Within DFT-r2SCAN, YSc2Ag4Si4 [Immm] is found to have a computed band-gap energy of 0.00 eV.